reaction Ru(EtCp)(dmpd)* → Ru(CH3C(CH)CHC(CH2)CH3)(EtCp)* + H* on Ru(0001) precovered with 3.8 NH per nm², 1.59 nm² cell, dmpd: 2,4-dimethylpentadienyl | harmonic transition-state theory on rev-vdW-DF2 (remark: this method missed its lab check on clean surfaces' barriers; may be too fast, as any rise to the separated fragments isn't counted) | log10 of the forward rate constant in s⁻¹ at 200 °C: 7.8 | log10 of the forward rate constant in s⁻¹ at 300 °C: 8.7 | log10 of the forward rate constant in s⁻¹ at 400 °C: 9.3
MoO(C$_6$H$_6$)* → MoO* + C$_6$H$_6$* on Mo(321) | harmonic transition-state theory on optB88-vdW//rev-vdW-DF2 (remark: the same calculation in rev-vdW-DF2 missed its lab check on barriers; no saddle was found on the path) | log10 of the forward rate constant in s⁻¹ at 200 °C: 9.6 | log10 of the forward rate constant in s⁻¹ at 300 °C: 10.4 | log10 of the forward rate constant in s⁻¹ at 400 °C: 11.0 | common logarithm of the rate constant of the back reaction in s⁻¹ per site, at 300 °C and unit coverages: 11.6